{"formula": "CaSnSe2", "sg": "R-3m", "xc": "PBEsol", "average volume per atom [A^3/atom]": 26.4}
{"formula": "tetragonal F3 K2 Na1", "sg": "I4/mmm, no. 139", "xc": "r2SCAN", "remark": "without LO-TO splitting", "highest Γ-point phonon frequency [1/cm]": 314}
{"formula": "tetragonal Cu2 Hg1 S4 Si1", "sg": "I-42m, no. 121", "xc": "PET-OMAD-S (machine-learned potential)", "Voigt–Reuss–Hill shear modulus [GPa]": 27.64, "E_Hill [GPa]": 74.45, "C11 [GPa]": 105.2, "C12 [GPa]": 73.24, "C13 [GPa]": 68.73, "C33 [GPa]": 98.51}
{"formula": "L12 TiCo3", "sg": "Pm-3m", "case": "+0.75% biaxial strain in the (001) plane", "xc": "WC", "density of electronic states g(E) within roughly 0.2 eV on either side of the Fermi level [states/eV per atom]": 1.120, "average v_F [10⁵ m/s]": 2.395, "spin polarisation near the Fermi level [%]": -78.04, "maximum site-projected spin moment [μB]": 1.169}
{"formula": "GaAl2Sb3", "sg": "C222", "xc": "PET-OMAD-S (machine-learned potential)", "heat of formation [eV per atom]": -0.12}
{"formula": "rhombohedral Mo1 Ta2 W4", "sg": "R-3m, no. 166", "case": "uniaxially strained by -0.8% along [0001]", "xc": "r2SCAN", "remark": "without LO-TO splitting", "highest Γ-point phonon frequency [1/cm]": 240}
{"formula": "cubic Ni2 Si1 Ti1", "sg": "Fm-3m, no. 225", "xc": "RPA@r2SCAN", "heat of formation [eV per atom]": -0.54}
{"formula": "monoclinic Br2 Hf1 I4 Tl2", "sg": "C2/m, no. 12", "xc": "TASK", "computed bandgap energy [eV]": 3.12}
{"formula": "trigonal Ba1 Ga2 Pd2 Y1", "sg": "P-3m1, no. 164", "xc": "PBEsol", "lowest zone-center optical phonon frequency (negative if imaginary) [1/cm]": 55.10, "phonon contribution to the basal-plane electrical resistivity at room temperature [μΩ cm]": 32.19, "c-axis resistivity due to electron-phonon scattering at room temperature [μΩ cm]": 82.48, "λ_e-ph": 0.569, "electron mean free path λ (300 K) [nm]": 3.808}
{"formula": "rhombohedral As2 Ca1 O6 Pd1", "sg": "R3, no. 146", "xc": "HSE06", "remark": "doubtful: the cell may not be fully relaxed", "computed smallest direct gap [eV]": 2.472}
{"formula": "tetragonal Co5 Mn1 Pt2", "sg": "I4/mmm, no. 139", "xc": "WC", "density of electronic states g(E) within roughly 0.2 eV on either side of the Fermi level [states/eV per atom]": 1.231, "spin polarisation near the Fermi level [%]": -41.53, "maximum site-projected spin moment [μB]": 3.061}
{"formula": "tetragonal Ca1 Sb1 Zr1", "sg": "P4/nmm, no. 129", "xc": "r2SCAN", "remark": "doubtful", "Drude plasma frequency for light polarized along c [eV]": 0.531, "(ρλ)_c [10⁻¹⁶ Ω m²]": 903.3}
{"formula": "cubic Ag1 Sc1 Y1 Zn1", "sg": "F-43m, no. 216", "xc": "vdW-DF3-opt1", "remark": "without LO-TO splitting", "highest Γ-point phonon frequency [1/cm]": 178}
{"formula": "rhombohedral ZnSnP2 (zinc tin phosphide)", "sg": "R3m, no. 160", "xc": "r2SCAN", "remark": "without LO-TO splitting", "highest Γ-point phonon frequency [1/cm]": 340}
{"formula": "FeB", "sg": "Cmcm", "xc": "PBEsol+DMFT", "maximum long-time d-shell magnetic moment in the paramagnetic phase [μB]": 0.981, "maximum short-time (τ = 0) d-shell moment [μB]": 1.925, "m*/m_band": 2.733}
{"formula": "triclinic Cl1 I1 Li1", "sg": "P1, no. 1", "xc": "PBEsol", "remark": "without LO-TO splitting", "highest Γ-point phonon frequency [1/cm]": 344}